crystal, space group, theory, remark, formation energy per atom [eV per atom]
Cr23C6-type Co20Al3B6, -, SevenNet-0 (machine-learned potential), -, -0.3
CsRbInBr5, Pmmm, PBEsol, -, -1.5
Mg11YCu, C2/m, r2SCAN+D3(BJ)-ATM, -, 0.0
CsRbNa4AsP, C2, r²SCAN, -, -0.5
Cd3Hg2S3Se2, C2, r²SCAN, -, -0.6
Sr2Ca2Bi2S, I4/mmm, PBEsol, -, -1.3
CdZn4O5, I-4, SCAN, doubtful: it includes the strain energy of another functional's geometry, -1.5
Hf2TiNi, P4/mmm, HSE06, doubtful: it includes the strain energy of another functional's geometry, -0.1
SrPdTe, P-6m2, r²SCAN, -, -1.3
AgZn2Ga, P4/mmm, r2SCAN+D4+SOC, -, 0.0
Ni8Zn3Hg3Ge2, Amm2, HSE06, doubtful: it includes the strain energy of another functional's geometry, 0.0
A15 Ta3Sn, -, r²SCAN, -, -0.1
Na2CdSiSe3S, Cm, PBEsol, -, -0.8
Pr2Ag2O5, C2/m, PBEsol, -, -2.0
MgHg4SeTe4, Imm2, PET-MAD-S 1.6 (machine-learned potential), -, -0.4
Cs3RbBr4F4, Amm2, HSE06, -, -1.9
Sc2Pt4SiGe, Amm2, PET-OMAD-S (machine-learned potential), -, -1.1
LiCeSn2, Cmcm, PET-OMat-S (machine-learned potential), -, -0.5
SrAgCrTe3, P21/m, HSE06, doubtful: it includes the strain energy of another functional's geometry, -0.9
Ta6NbWC4N4, Fmm2, PET-OMAD-S (machine-learned potential), -, -0.8
beta-zirconium molybdate, -, LDA, doubtful: it includes the strain energy of another functional's geometry, -2.7
Zn2AgF5, Cmcm, HSE06, -, -2.1
ZnHfO3, R3c, r²SCAN, -, -3.0
Sc4Pt2AuAg, R-3m, MACE-MPA-0 (machine-learned potential), -, -0.9
VMoIr10, Imm2, vdW-DF-C09, doubtful: it includes the strain energy of another functional's geometry, -0.2
TiIn, Pmma, PBEsol, -, -0.2
MnFeNi6, P4/mmm, HSE06, -, -0.3
NbAu2Ag, R3m, MACE-MPA-0 (machine-learned potential), -, 0.0
HfTiZr2Se2Te6, P1, optB88-vdW, doubtful: it includes the strain energy of another functional's geometry, -1.1
AgCuF6, R-3, PBEsol, -, -1.2
Mg3ZnCd2S3Se3, Cm, AM05, doubtful: it includes the strain energy of another functional's geometry, -0.9
W3MoC4, Imm2, r²SCAN, -, -0.2